Computed values

Crystal & Case & Theory & Remark & Result \\
\hline
OH/H-terminated Ge(100)-(2×1) (one of each per dimer, all OH on the same side of the dimer row) & C atom (in C2H5Zn; bonded to 3 H and C) of reacted ZnEt2 (split into C2H6OZn (with OH from the slab, on O) and C2H5 (on Ge)), areal coverage of 0.78 per square nanometer & r2SCAN ΔSCF on r2SCAN+rVV10 geometries & not checked against measurements; other products may be lower & C 1s binding energy shift vs. C bonded to 3 H and C in gas-phase DEZ -1.31 eV; initial-state part of the C 1s shift (relative to C bonded to 3 H and C in gaseous ZnEt2) 0.12 eV; ΔBE_fs of C 1s referenced to C bonded to 3 H and C in gaseous ZnEt2 -1.43 eV \\
amorphous HfO2 with 6.7 OH per nm² & C atom (bonded to 3 H and N) of intact adsorbed HNEtMe, coverage 0.84 per nm² & r2SCAN ΔSCF on r2SCAN+rVV10 geometries & not checked against measurements; one small patch, and a learned potential made the glass & core-level C 1s binding-energy shift (relative to C bonded to 3 H and N in gaseous HNEtMe) -0.86 eV; initial-state part of the C 1s shift (relative to C bonded to 3 H and N in gaseous HNEtMe) 0.55 eV; final-state (screening) part of the C 1s shift (relative to C bonded to 3 H and N in gaseous HNEtMe) -1.41 eV \\